| Compound | Space group | Theory | net magnetic moment μ [Bohr magnetons per atom] |
|---|---|---|---|
| Ca1 Fe1 P2 | Cccm | r2SCAN meta-GGA | 0.00 |
| Ba1 Se3 Tl4 | I4/mcm | HSE06+D3 | 0.00 |
| LiBeBrCl2 | Cmc21 | DFT (PBE) | 0.00 |
| Ir2InBi2 | P63/mmc | r2SCAN meta-GGA | 0.00 |